Q: What does r²SCAN give for an ordered Sc0.25In0.75N(10-10) slab [P63mc]?
A: The specific surface energy is 1.45 J/m^2.

Task: estimate the r²SCAN result for the (102) surface of Nb2V5BeSiB4 [P4/mcc].
Answer: specific surface energy 3.20 J/m^2

Task: estimate the r2SCAN+rVV10 result for the (201) surface of Cs2BaTiSe5 [P212121] (remark: may be polar).
Answer: specific surface energy 0.36 J/m^2

Q: What does r²SCAN give for a beta-Ca3N2(0001) slab?
A: The specific surface energy is 0.86 J/m^2.

Task: estimate the r²SCAN result for an Ag2MgSnS4(001) slab [P-42m].
Answer: specific surface energy 0.31 J/m^2

Q: What does r²SCAN give for a Na3AgSn2(OH)2F10(10-1) slab [P1]?
A: The specific surface energy is 0.31 J/m^2.

Q: What does r²SCAN give for a KIn3(101) slab [I-4m2] (remark: may be polar)?
A: The specific surface energy is 0.31 J/m^2.

Q: What does r2SCAN+rVV10 give for a CsRb2TlAt4(214) slab [P4/mmm] (remark: perhaps lowered by a distortion)?
A: The specific surface energy is 0.21 J/m^2.